Computed values

With PBEsol, we obtain for ScIn2YN4 (space group P3m1) a volume of 15.5 Å³/atom.

With r2SCAN, we obtain for Ga2InP3 (space group P3m1) (-0.75% biaxial strain in the (0001) plane) a volume of 21.8 Å³/atom.

Calculations on LiAg$_3$S$_2$ (space group #72) (-1.5% strain applied along the [100] axis) with PBEsol yield a volume of 20.6 Å³/atom.

Calculations on ordered Ba$_{0.8}$Ca$_{0.2}$O (space group #139) with SevenNet-0 (machine-learned potential) yield a volume of 20.7 Å³/atom.

With SevenNet-l3i5 (machine-learned potential), we obtain for Li$_3$InS$_2$ (space group #67) a volume of 26.1 Å³/atom.

With PBE, we obtain for Li4SrSe2Br2 (space group P4/mmm) (+0.75% uniaxial strain along [110]) a volume of 26.2 Å³/atom.

Calculations on Si$_2$CGe (space group #115) (biaxially strained by -2% in the (001) plane) with LDA yield a volume of 14.2 Å³/atom.

With WC, we obtain for InSn$_2$Cu$_7$Ag$_2$ (space group #156) a volume of 14.9 Å³/atom.